Calculated properties

According to HSE06+D3(BJ), a Cl substitutional on S in SiSSe (space group P-1) (1 in every 12 substituted) has a calculated largest eigenvalue gap in the neighborhood of the Fermi level of 1.830 eV, a calculated energy gap between occupied and unoccupied states of 1.830 eV, a net spin magnetization integrated over the cell of 1 μ_B and a max. atomic spin moment ms of 0.270 μ_B.

According to r²SCAN+SOC, BaMgS2 (space group Pnma) has an electron effective mass of 0.50 m_0.

According to HSE06, an IrAsTe(001) slab (space group P2_13) (9.2 Å thick) has a calculated electronic band gap of 0.64 eV.

According to BEEF-vdW, a CsLiTlBi(11-20) slab (space group R3m) (9.8 Å thick) has an electron affinity of 2.80 eV.

According to r2SCAN, a FePt(100) slab (space group C2/m) (8.6 Å thick) has a vacuum work function of 4.89 eV.

At the r²SCAN+SOC level, a Ba substitutional on Y in CaYCuTe3 (space group Cmcm) (1 in every 6 substituted) shows a calculated largest eigenvalue gap in the neighborhood of the Fermi level of 0.726 eV and a calculated energy gap between occupied and unoccupied states of 0.000 eV.

According to HSE06, a neutral Se-on-Ni antisite in a sheet of NiSe2 (calculated in a cell of 36 atoms) has a calculated largest eigenvalue gap in the neighborhood of the Fermi level of 0.607 eV and a calculated energy gap between occupied and unoccupied states of 0.607 eV.

According to r2SCAN, IrPtPd4Ge8 (space group P-1) has a ΔHf of -0.31 eV/atom.